{"formula": "a-SiO2 (4.1 OH/nm²)", "case": "MoOCl4 adsorbed on a full inhibitor layer of ethanol (bound by EtOH + OH* → C2H5O* + H2O; 3.4 per nm²), less one molecule per cell,, supercell area 1.45 nm², p_gas = 10 Pa", "xc": "transition-state theory on HSE06-D3(BJ)//r²SCAN+rVV10", "remark": "not checked against measurements; one patch of a glass that a learned potential made; the slab has a lower form; with estimated vibrations", "log10 of the equilibrium fractional coverage by the intact molecule, ignoring reactions (400 °C)": -6.2}